DFT results

Calculations on an As atom occupying a Se lattice site (As_Se) in orthorhombic Cs2Li2ZrSe4 (C222, No. 21) (1 out of 16) with DFT-PBEsol yield a substitution energy of 2.63 eV.